Computed values

[revPBE] Hf2NbN3 (space group P-3m1), cell parameters taken from Hf2ZrN3: D(E) averaged from about 0.2 eV below to about 0.2 eV above E_F = 0.341 states/eV per atom
[PBE+U] Ni4Ta2O9 (space group P-3c1): net magnetic moment μ = 0.00 μ_B/atom